Calculated properties

Q: What does r2SCAN+rVV10 give for NbOI2 [C2, #5]?
A: The lowest optical vibration at Γ is 55 cm⁻¹ and the highest vibration at Γ, with the longitudinal shift is 742 cm⁻¹.

Task: estimate the r2SCAN+rVV10 result for Sr3As10P4 [P2_1/c, #14].
Answer: lowest optical vibration at Γ 30 cm⁻¹ and highest vibration at Γ, with the longitudinal shift 370 cm⁻¹

Q: What does r2SCAN+rVV10 give for K2TeOF4 [Cmcm]?
A: The lowest optical vibration at Γ is -48 cm⁻¹ and the highest vibration at Γ, with the longitudinal shift is 882 cm⁻¹.

Task: estimate the r2SCAN+rVV10 result for KMgPO4 [Pna2_1, #33].
Answer: lowest optical vibration at Γ -43 cm⁻¹ and highest vibration at Γ, with the longitudinal shift 1183 cm⁻¹

Task: estimate the r2SCAN+rVV10 result for Zn2Si2O3(BO3)2 [P-4, #81].
Answer: lowest optical vibration at Γ 48 cm⁻¹ and highest vibration at Γ, with the longitudinal shift 1492 cm⁻¹

Q: What does r2SCAN+rVV10 give for Cu2ZnCl4 [I-42m]?
A: The lowest optical vibration at Γ is 54 cm⁻¹, the highest vibration at Γ, with the longitudinal shift is 300 cm⁻¹ and the mean frequency of the polar vibrations is 101 cm⁻¹.

Task: estimate the r2SCAN+rVV10 result for β-HfNBr [R-3m].
Answer: lowest optical vibration at Γ 83 cm⁻¹, highest vibration at Γ, with the longitudinal shift 666 cm⁻¹ and least principal static permittivity 5.88

Task: estimate the r2SCAN+rVV10 result for Li2SbAsTe4 [R-3m, #166].
Answer: lowest optical vibration at Γ -48 cm⁻¹ and highest vibration at Γ, with the longitudinal shift 283 cm⁻¹

Task: estimate the r2SCAN+rVV10 result for Cd3Si6P8 [P4_332, #212].
Answer: lowest optical vibration at Γ 51 cm⁻¹ and highest vibration at Γ, with the longitudinal shift 525 cm⁻¹

Task: estimate the r2SCAN+rVV10 result for RbGeBr3 [Pna2_1, #33].
Answer: lowest optical vibration at Γ 27 cm⁻¹, highest vibration at Γ, with the longitudinal shift 217 cm⁻¹ and mean frequency of the polar vibrations 74 cm⁻¹

Task: estimate the r2SCAN+rVV10 result for vacancy-ordered double perovskite Cs2TeI6.
Answer: lowest optical vibration at Γ 16 cm⁻¹, highest vibration at Γ, with the longitudinal shift 179 cm⁻¹ and mean frequency of the polar vibrations 52 cm⁻¹

Task: estimate the r2SCAN+rVV10 result for NaNbO2F2 [Pc, #7].
Answer: lowest optical vibration at Γ 77 cm⁻¹ and highest vibration at Γ, with the longitudinal shift 919 cm⁻¹

Task: estimate the r2SCAN+rVV10 result for beryllium aluminum selenide (BeAl2Se4) [Fd-3m, #227].
Answer: lowest optical vibration at Γ 101 cm⁻¹ and highest vibration at Γ, with the longitudinal shift 489 cm⁻¹

Task: estimate the r2SCAN+rVV10 result for zinc indium selenide (ZnIn2Se4) [I-4, #82].
Answer: lowest optical vibration at Γ 67 cm⁻¹ and highest vibration at Γ, with the longitudinal shift 239 cm⁻¹

Q: What does r2SCAN+rVV10 give for Ba2GeP2 [P2_1/c, #14]?
A: The lowest optical vibration at Γ is 57 cm⁻¹ and the highest vibration at Γ, with the longitudinal shift is 392 cm⁻¹.

Task: estimate the r2SCAN+rVV10 result for the In-Pb-Sn compound In2Pb4Sn [R-3m, #166].
Answer: lowest optical vibration at Γ 13 cm⁻¹ and highest vibration at Γ, without the longitudinal shift 90 cm⁻¹

Q: What does r2SCAN+rVV10 give for zirconium titanium sulfide (ZrTiS6) [Pm, #6]?
A: The lowest optical vibration at Γ is 66 cm⁻¹ and the highest vibration at Γ, with the longitudinal shift is 575 cm⁻¹.

Task: estimate the DFT (PBEsol) result for the Y-Th compound YTh3 [R-3m, #166].
Answer: lowest optical vibration at Γ 37 cm⁻¹, highest vibration at Γ, without the longitudinal shift 123 cm⁻¹ and frequency of Y in step with its own copies 75 cm⁻¹

Q: What does r2SCAN+rVV10 give for 2H β-GaSe?
A: The lowest optical vibration at Γ is 18 cm⁻¹, the highest vibration at Γ, with the longitudinal shift is 310 cm⁻¹ and the least principal static permittivity is 5.98.

Q: What does r2SCAN+rVV10 give for LiSbTe2 [R-3m, #166]?
A: The lowest optical vibration at Γ is 40 cm⁻¹ and the highest vibration at Γ, with the longitudinal shift is 270 cm⁻¹.

Task: estimate the r2SCAN+D4 result for TeO2 [P-42_1m, #113].
Answer: lowest optical vibration at Γ 94 cm⁻¹, highest vibration at Γ, with the longitudinal shift 812 cm⁻¹ and least principal static permittivity 3.77

Q: What does r2SCAN+rVV10 give for Na3Al(PO4)2 [P-4c2, #116]?
A: The lowest optical vibration at Γ is 69 cm⁻¹ and the highest vibration at Γ, with the longitudinal shift is 1197 cm⁻¹.

Task: estimate the r2SCAN+rVV10 result for Li2BC [P6_3/mmc, #194].
Answer: lowest optical vibration at Γ 36 cm⁻¹ and highest vibration at Γ, without the longitudinal shift 1179 cm⁻¹

Q: What does r2SCAN+rVV10 give for Cs2PbClF3 [I4mm]?
A: The lowest optical vibration at Γ is 10 cm⁻¹, the highest vibration at Γ, with the longitudinal shift is 346 cm⁻¹ and the mean frequency of the polar vibrations is 31 cm⁻¹.